DFT results

Compound, Symmetry, Method, Result
V5MoRu2, "I4/mmm, #139", DFT (r2SCAN), volume-normalized absorption cross section of a small nanosphere in water (400–700 nm) 8.1 μm²/μm³; volume-normalized absorption cross section of a small nanosphere in water (700–1350 nm) 3.2 μm²/μm³
LaPd2In5, "Immm, #71", DFT (r2SCAN), real part of the dielectric function at 633 nm -6.7; imaginary part of the dielectric constant at a wavelength of 633 nm 26